First-principles data

formula  case  functional  remark  E_slab+ads − E_slab − E_ads,free [eV]
C2H4 adsorbed on dried amorphous SiO2, with strained, exposed Si and 1.4 free OH per nm²  coverage 0.69 per nm², intact  r²SCAN+rVV10  this method missed its lab check; one small patch, and a learned potential made the glass; the surface is metastable, as it has a lower form; at best metastable, as a reacted form is lower in r2SCAN+rVV10  -0.42